Calculated properties

| Crystal | Symmetry | System | Method | Remark | γ_surf [J m-2] |
|---|---|---|---|---|---|
| orthorhombic GaH2K | Cmcm | (001) facet, d_slab = 13.5 Å | HSE06 hybrid DFT | doubtful: it includes the strain energy of another functional's geometry | 0.63 |
| cubic H6Mg2Ru | Fm-3m | (111) facet, d_slab = 3.8 Å | HSE12 | doubtful: it includes the strain energy of another functional's geometry | 0.46 |
| hexagonal CMo2Ta | P63/mmc | (11-20) facet, d_slab = 7.5 Å | r2SCAN+SOC | - | 2.89 |
| tetragonal Co2Ni | I4/mmm | (100) facet, d_slab = 4.9 Å | r2SCAN meta-GGA | - | 2.49 |
| Ni3Fe | P4/nmm | (100) surface, 3.7 Å film | EAM (force field) | - | 2.01 |
| tetragonal GeS3Sc4 | I4/mmm | (100) facet, d_slab = 13.1 Å | r2SCAN meta-GGA | - | 0.70 |
| hexagonal ordered Mg2PtIn0.5Al0.5 | P-6m2 | (11-20) facet, d_slab = 9.0 Å | HSEsol | doubtful: it includes the strain energy of another functional's geometry | 1.19 |
| Ti4AgZn | P4/mmm | (110) surface, 4.2 Å film | r2SCAN meta-GGA | - | 1.92 |
| tetragonal barium peroxide | I4/mmm | (100) facet, d_slab = 15.1 Å | HSE06 hybrid DFT | - | 1.00 |
| tetragonal CN4NbTi4 | I4/mmm | (110) facet, d_slab = 8.5 Å | DFT (PBEsol) | - | 1.52 |
| CsCl-type CoSc | - | (110) facet, d_slab = 10.9 Å | r2SCAN+rVV10 | - | 2.05 |
| trigonal In3Ir2 | P-3m1 | (0001) facet, d_slab = 11.0 Å | r2SCAN+SOC | - | 1.12 |
| orthorhombic Ag2S3Si | Cmc21 | (100) facet, d_slab = 5.7 Å | LAK | doubtful: it includes the strain energy of another functional's geometry | 0.25 |
| hexagonal BaInPd | P-62m | (10-10) facet, d_slab = 6.7 Å | HISS | doubtful: it includes the strain energy of another functional's geometry | 0.57 |
| tetragonal Co3Fe2Pt5 | P4/mmm | (110) facet, d_slab = 7.6 Å | HSE12 | doubtful: it includes the strain energy of another functional's geometry | 1.91 |
| monoclinic Ag2Ba4Pt | C2/m | (110) facet, d_slab = 4.5 Å | SG4 | doubtful: it includes the strain energy of another functional's geometry | 0.56 |
| tetragonal S4V5 | I4/m | (101) facet, d_slab = 8.8 Å | HSE06 hybrid DFT | doubtful: it includes the strain energy of another functional's geometry | 1.64 |
| hexagonal C2GeInSc4 | P-6m2 | (11-20) facet, d_slab = 8.2 Å | HSE06 hybrid DFT | doubtful: it includes the strain energy of another functional's geometry | 1.55 |
| Pd5Au | C2/m | (010) surface, 16.6 Å film | HSE12s | doubtful: it includes the strain energy of another functional's geometry | 1.46 |
| Ti4CuZn | P4/mmm | (110) surface, 10.3 Å film | optPBE-vdW | doubtful: it includes the strain energy of another functional's geometry | 1.99 |
| orthorhombic Ca2Na3O6Ta | Fddd | (001) facet, d_slab = 9.8 Å | r2SCAN+rVV10 | - | 1.24 |
| tetragonal VW8 | I4/mmm | (100) facet, d_slab = 14.1 Å | HSE06 hybrid DFT | doubtful: it includes the strain energy of another functional's geometry | 4.55 |
| orthorhombic Al6Cu2RuW | Amm2 | (010) facet, d_slab = 6.4 Å | r2SCAN meta-GGA | - | 1.48 |
| tetragonal Ge2ScY2 | P4/mbm | (101) facet, d_slab = 9.1 Å | vdW-DF3-opt1 | doubtful: it includes the strain energy of another functional's geometry | 1.70 |